Simulation summary

Within r2SCAN, B2 CoTi (Pm3̄m, cubic) is found to have a volume per atom of 13.3 A^3/atom.
Within vdW-DF, InGa₅As₆ (P3m1, trigonal) is found to have a volume per atom of 26.6 A^3/atom.